r²SCAN run on N on O's site in amorphous InGaZnO4, at an O site originally bonded to Ga at 1.82 Å, In at 2.10 Å, In at 2.11 Å (remark: a learned potential made the glass; not checked against measurements, and a related check on crystals missed; a single hole may be bound too weakly; one site in one model) finished: (+/0) charge transition level below the CBM = 1.23 eV, (+/0) charge transition level above the VBM = 0.02 eV